When the (100) surface of sodium oxide NaO₃ in Imm2, #44 (9.3 Å film) is calculated with PBEsol (remark: doubtful: the cells may differ in a second way, such as a distortion that only some of them made, so their differences needn't come from the stated change), the near-Fermi-level density of states (DOS, window half-width ≈ 0.2 eV) is 0.446 states/eV per atom.
When substitutional tantalum on the barium site in cubic BaSnO₃ in Pm3̄m, #221 (1 in 7) is calculated with r2SCAN, the volume change per atom is 5.157 %.
When intermetallic Nb₂IrPd in P4/mmm, #123 is calculated with PET-MAD-S 1.6 (machine-learned potential), the bulk modulus is 210 GPa.
We ran r2SCAN on intermetallic Mg₄YAg in Pmma, #51 and found that its enthalpy of formation is -0.1 eV per atom.
When a neutral silicon antisite on the germanium site (site 8 of 9) in Ge9 Si2 Sn1 in Cm, #8 (36-atom cell, from the pure elements) is calculated with HSE06 (remark: doubtful: it includes the strain energy of another functional's geometry), the energy of formation is 0.0 eV.
We ran HSE06 on the neutral gold vacancy (site 1 of 2) in intermetallic Zr₃Ti₃Au₂ in Pmm2, #25 (32-atom cell, from the pure elements) (remark: doubtful: it includes the strain energy of another functional's geometry) and found that its energy of formation is 4.4 eV.
We ran PET-OMat-S (machine-learned potential) on Al2 As3 Ga6 P4 Sb1 in Cm, #8 and found that its longitudinal wave speed c_L in a polycrystal is 5.279 km s⁻¹, its isotropic aggregate V_S is 3.087 km s⁻¹ and its Debye temperature from elastic wave velocities is 358.7 K.
When anti-CdI2-type Ti₂O is calculated with PBEsol+DMFT, the largest long-lived d-shell local moment in the paramagnetic state is 0.073 Bohr magnetons and the instantaneous d-shell moment (maximum over sites) is 1.575 Bohr magnetons.
When a nanosheet of niobium tungsten selenide Nb₃WSe₈ in Cm, #8 (1 layer) is calculated with rVV10, the theoretical E_gap is 0.0 eV.
We ran LDA on substitutional lithium on the platinum site in L11 PtCu (1 in 16) and found that its near-Fermi-level density of states (DOS, window half-width ≈ 0.4 eV) is 0.500 states/eV per atom.
We ran r2SCAN on Pb3 S1 Se1 Te2 Zn1 in Pm, #6 and found that its isotropic aggregate V_S is 1.355 km s⁻¹ and its Debye temperature from elastic wave velocities is 143.1 K.
When the neutral nitrogen interstitial in intermetallic Pt₂Cu₃ in Pm, #6 (30-atom cell, Cu-rich) is calculated with r2SCAN, the energy of formation is 2.4 eV.
When intermetallic Sc₄PtAu₃ in Pmmm, #47 is calculated with SOGGA, the near-Fermi-level density of states (DOS, window half-width ≈ 0.4 eV) is 0.773 states/eV per atom.
When the (110) surface of Bi1 Ga1 Ge2 in I4̄2d, #122 (6.4 Å film) is calculated with r2SCAN (remark: doubtful), the WF is 4.6 eV.
We ran PBEsol on the (100) surface of intermetallic CaNi₂In₂ in I4/mmm, #139 (8.6 Å film) and found that its surface energy γ is 1.0 J/m^2.
When a neutral nickel antisite on the iron site (next to 7 Fe, 4 Ga and 3 Ni) in intermetallic Fe₄NiGa₂ in R3̄m, #166 (28-atom cell) is calculated with r2SCAN+rVV10, the near-Fermi-level density of states (DOS, window half-width ≈ 0.4 eV) is 0.555 states/eV per atom, the spin polarisation near the Fermi level is -31.35 %, the total spin moment m_s of the cell is 38.86 Bohr magnetons and the largest atomic spin magnetic moment is 2.783 Bohr magnetons.